Computed values

1. InGaAl₂P₄ (R3m), Se_P (next to 3 Al and 1 Ga), 1 in 16: DFT (r2SCAN) theoretical largest energy gap near the Fermi level 1.196 eV, theoretical HOMO-LUMO gap 0.000 eV
2. MnO2 (Fd-3m), (001) surface, 8.0 Å film: DFT-PBEsol (remark: not the ground state) highest spin magnetic moment among all atomic sites 2.550 μB
3. LuBiO₃ (R3c), (112̄0) slab, 5.9 Å film: hybrid DFT (HSE06) theoretical minimum vertical band gap 4.297 eV
4. Pb₂CdSeTe₂ (Imm2), (010) slab, 9.3 Å film: PET-OMat-S (machine-learned potential) surface energy per unit area 0.2 J m⁻²
5. Cd₂ZnSeTe₂ (Cm), Br_Se, 1 in 6: DFT-PBEsol theoretical largest energy gap near the Fermi level 0.757 eV, theoretical HOMO-LUMO gap 0.000 eV
6. Nb2Mo2S7Se (P3m1), neutral S vacancy (site 7 of 7), 36-atom cell: DFT (r2SCAN) average DOS within approximately ±0.4 eV of the Fermi level 0.352 states/eV per atom
7. Sc₂Te₃ (P1̄), As_Te (4-fold site), 1 in 18: vdW-DF3-opt1 (remark: doubtful: it includes the strain energy of another functional's geometry) ΔE_sub 1.0 eV
8. CoC₄N₆ (P4₂/mnm): rev-vdW-DF2 (remark: doubtful) median energy of optical excitations 5.535 eV
9. MgPtPdGe (F4̄3m): DFT (r2SCAN) unit-cell edge length a 6.249 angstrom, density 10.85 g/cm³, average nearest-neighbour interatomic distance 2.706 angstrom, min. internuclear distance 2.706 angstrom
10. PNO (I212121), neutral N vacancy, 48-atom cell: DFT (r2SCAN) theoretical largest energy gap near the Fermi level 2.258 eV, theoretical HOMO-LUMO gap 1.186 eV
11. Zr₃Pt₃ZnAl₂ (Amm2), (010) slab, 6.1 Å film: r²SCAN+SOC (remark: doubtful) average DOS within approximately ±0.2 eV of the Fermi level 0.896 states/eV per atom
12. GaAl₇P₃As₅ (Pm), V_As⁰ (site 4 of 5), 32-atom cell: hybrid DFT (HSE06) (remark: doubtful) net spin magnetic moment per cell 1 μB